Q: What does PET-OMat-S (machine-learned potential) give for ScCo$_{2}$Sn (space group Fm-3m) (remark: without LO-TO splitting)?
A: The highest-frequency Γ mode without LO–TO splitting is 257 1/cm.